Calculated properties

compound, case, functional, remark, result
attack of H3PO4(aq) that breaks the Si–N bond of Si(OH)3-NH2 (a cluster representing silicon nitride), "no further explicit waters, etchant at 1 mol/L, associative path", ωB97M-V/SMD//B3LYP-D4, this method missed its lab check; ωB97M-V's Si-N barriers are far below those from measured etch rates, "Gibbs energy barrier at 25 °C (largest rise from the reactants or any minimum reached first) 21.8 kJ/mol; log10 of the Eyring rate per bond in s⁻¹ (25 °C, 1 mol/L of etchant) 9.0"
the aqueous cleavage of the Si-O bond of Si(CH2CH2CF3)(OH)2-OSiH3 (a cluster model of a low-k film or a silane's monolayer) by water (helped by H3PO4), "3 further explicit waters, etchant at 1 mol/L, an alternative to the lowest path found, associative path", r²SCAN-D4/SMD//B3LYP-D4, this method missed its lab check, Gibbs energy barrier at 25 °C (largest rise from the reactants or any minimum reached first) 88.2 kJ/mol
"hydrolytic cleavage of Si-O in Si(OH)F2-OH facilitated by H3PO4, in water", "3 added explicit waters, c(etchant) = 1 mol/L, along the associative path", ωB97M-V/SMD//B3LYP-D4, this method missed its lab check, "Gibbs energy barrier at 25 °C (largest rise from the reactants or any minimum reached first) 39.9 kJ/mol; log10 of the Eyring rate per bond in s⁻¹ (25 °C, 1 mol/L of etchant) 5.8; log10 of the second-order Eyring rate constant per bond in L mol⁻¹ s⁻¹ (25 °C, dilute limit) 5.8"
cleavage of the In–N bond by HF in water for the InCl2(H2O)-NHIn(OH)2(H2O) cluster model of InN, "extra explicit waters: 3, etchant: 1 M, path: new group binds to the metal first", r²SCAN-D4/SMD//B3LYP-D4, "this method missed its lab check; the metal has fewer neighbors than in many solids, so may react far more easily than its film; the metal may hold too few waters; ωB97M-V's barriers on metals are below measured ones; forms with a further bridge, which can be much lower, were left out", "Gibbs energy barrier at 25 °C (largest rise from the reactants or any minimum reached first) 53.6 kJ/mol; log10 of the Eyring rate per bond in s⁻¹ (25 °C, 1 mol/L of etchant) 3.4"
the aqueous cleavage of the Si-N bond of SiF2-NH in the ring SiF2NH(SiH2NH) (a cluster model of silicon nitride) by HF2⁻, "3 further explicit waters, etchant at 1 mol/L, an alternative to the lowest path found, associative path", ωB97M-V/C-PCM//B3LYP-D4, this method missed its lab check; ωB97M-V's Si-N barriers are far below those from measured etch rates, Gibbs energy barrier at 25 °C (largest rise from the reactants or any minimum reached first) 31.7 kJ/mol
the aqueous cleavage of the In-As bond of In(OH)2(H2O)-AsH2 (a cluster model of InAs) by water, "1 further explicit water, in pure water, hydrolysis", ωB97M-V/SMD//B3LYP-D4, "this method missed its lab check; the metal has fewer neighbors than in many solids, so may react far more easily than its film; the metal may hold too few waters; ωB97M-V's barriers on metals are below measured ones", "Gibbs energy barrier at 25 °C (largest rise from the reactants or any minimum reached first) 104.8 kJ/mol; log10 of the Eyring rate per bond in s⁻¹ (25 °C, in pure water) -5.6"
hydrolytic cleavage of the Si–O bond in aqueous SiH3-OH, "extra explicit H2O: 3, medium: pure water, mechanism: direct with no adduct, not the lowest path found", r²SCAN-D4/SMD//B3LYP-D4, this method missed its lab check, Gibbs energy barrier at 25 °C (largest rise from the reactants or any minimum reached first) 77.2 kJ/mol
aqueous oxidation of the Si-H bond of Si(SiH3)2F-H (a cluster model of silicon) by H2O2 with HCl, stepwise oxidation by 1 molar preassociated etchant with 3 added explicit waters, DLPNO-CCSD(T)/CBS//B3LYP-D4 plus ωB97M-V/SMD solvation, this method missed its lab check, "Gibbs energy barrier at 25 °C (largest rise from the reactants or any minimum reached first) 114.8 kJ/mol; log10 of the Eyring rate per bond in s⁻¹ (25 °C, 1 mol/L of preassociated etchant) -7.3"